First-principles data

crystal	space group	case	theory	remark	result
a-In–Ga–Zn–O with cation ratio In:Ga:Zn = 2:1:1	-	O atom (bonded to 3 In and 1 Ga; 3.68 Å from the defect) at an O vacancy holding one H (charge -1; as H on metal; the missing O was bonded to 3 In and 1 Zn; nearest metals Zn at 1.7 Å, In at 1.9 Å, In at 2.0 Å, In at 2.4 Å and Ga at 3.7 Å)	LAK on r2SCAN geometries	such values missed their lab check; a learned potential made the glass; it may ionize in a larger cell; metals trap two of the electrons, and in HSE06 such forms are almost never as stable as charge +1	¹⁷O quadrupolar coupling constant C_Q -1.69 MHz
Rh	Fm-3m	solute element Sn at the (111)-oriented free surface, referenced to tin replacing a surface-layer rhodium atom in the middle of the terrace, one solute per 8.0 Å of step, on unreconstructed vicinal (332) with terraces of width 12.3 Å and close-packed B steps exposing triangular microfacets	DFT (PBEsol)	not checked against measurements	site energy E_site of an impurity substituting for a host Rh atom in the step-edge row -0.42 eV; site energy for substitution of a top-layer Rh atom at the foot of the step 0.93 eV; site energy of the solute adsorbed at the step, with a bulk reservoir for the extra rhodium atom -0.16 eV; energy of the terrace adatom site, with the extra Rh atom at its bulk chemical potential 0.64 eV
Au	Fm-3m	Be impurity	PBEsol on r2SCAN geometries	the same calculation in r2SCAN missed its lab check on differences between solutes	Q_vac (equilibrium, from the most stable site) 0.76 eV
hafnon (HfSiO4)	-	Fe_i migration, path: the lowest for long-range travel along one line, charge 0	r2SCAN meta-GGA	the supercell may bias an open shell's anisotropy; a doubtful electronic state; not checked against measurements	migration energy Em at ΔV/V0 = -1.5% (hydrostatic) 0.462 eV; migration energy Em at ΔV/V0 = +1.5% (hydrostatic) 0.402 eV; diffusion barrier at +2% equibiaxial strain in the (001) plane 0.336 eV; activation energy for migration in the most favorable orientation, uniaxially stressed along [100] to -1% strain 0.454 eV; activation energy for migration in the most favorable orientation, uniaxially stressed along [100] to +1% strain 0.418 eV
a 5-layer stack of InSe in AbbA BccB CaaC BccB AbbA stacking	-	sites lettered from the bottom, anions in capitals	r2SCAN+rVV10	not checked against measurements	interlayer binding energy per interface 14.89 meV Å⁻²; potential step ΔV (upper minus lower vacuum) 0.0 mV; vertical electric polarisation P_2D (upwards taken as positive) 0.000 pC/m
a-In–Ga–Zn–O with cation ratio In:Ga:Zn = 2:1:2	-	Zn atom (bonded to 4 O; 3.96 Å from the defect) at an O vacancy with one H 3.5 Å away (charge -1; as H on metal; the missing O was bonded to 2 In and 1 Zn; the metals nearest to the vacant site are In at 1.6 Å, Zn at 1.7 Å, Zn at 1.8 Å, In at 3.6 Å and Zn at 4.0 Å)	HSE06 on r2SCAN geometries	such values missed their lab check; a learned potential made the glass; metals trap two of the electrons, and in HSE06 such forms are almost never as stable as charge +1	⁶⁷Zn quadrupole coupling constant (C_Q) 19.5 MHz
gas-phase dissociative ionization e⁻ + Pt(MeCp)HMe2 → Pt(MeCp)HMe⁺ + CH3 + 2 e⁻	-	-	PBE0-D3(BJ)//ωB97X-D3(BJ)	not checked against measurements	Eth (thermochemical, 0 K) 9.11 eV
ZnO	-	Cu–Na defect pair (Cu_Zn–Na_Zn), charge 0, spin 1, about Cs symmetry, nucleus: O with 1 Cu at 1.93 Å and 3 Zn at 1.99 to 2.02 Å, 1.93 Å from the atom with the most spin	r2SCAN on HSE06 geometries	-	¹⁷O quadrupolar coupling constant CQ 1.24 MHz; spin density integrated over the atom's Voronoi cell 0.105 electrons
cubic In2O3	-	O-site P, net charge +3, off-centre P in the optimised geometry, akin to an interstitial with an adjacent vacancy, scattering by mobile carriers omitted	r2SCAN + T-matrix and Boltzmann transport	this method missed its lab check on dopants that give free carriers; the defect's scattering is probably a little low; rough, as it's largely extrapolated to long waves	lattice thermal conductivity (LTC) with 1 × 10^21 defects/cm^3 at T = 300 K 3.45 W/mK
Si dangling bond (backed by two C and one N) with added SH near the interface of nitrided SiO2 on 4H-SiC(11-20)	-	distance 0.7 Å from interface 2 into 4H-SiC	HSE06 hybrid DFT	one site in one model; this method missed its lab check	isotropic S-33 hyperfine coupling constant of the atom with the largest spin density, charge state +1 12.6 MHz
missing O atom near the interface of amorphous ZrO2 with amorphous SiO2	-	1.3 Å from interface 2 in a-ZrO2, coordinated by 3 Zr	r2SCAN meta-GGA	one site in one model; a metastable level in HSE06; the glass itself may hold the carrier; the same calculation in HSE06 missed its lab check	(+1/0) charge transition level above the a-ZrO2 VBM 3.06 eV
Al(CH2CHCH2)(N(CH3)2)* → Al(CH2CHCH2)* + N(CH3)2* on the Al-terminated NiAl(100) surface	-	-	rev-vdW-DF2	this method missed its lab check	forward barrier Ea,fwd, referenced to the adsorbed reactant 0.82 eV